- Ga dangling bond with three N back-bonds plus an added H atom near the interface between Al2SiO5 and GaN(0001), distance from interface 1 0.8 Å, within GaN, (0001) Ga-face in contact with Al2SiO5: HSE (remark: one site in one model; a lower structure may be missing; not checked against measurements) dissociation energy to interstitial H 5.1 Å inside the GaN, Fermi level at the middle of the GaN band gap 0.50 eV, hydrogen binding energy (> 0 if bound) relative to the interstitial 5.1 Å within GaN, EF at the CBM of GaN 2.54 eV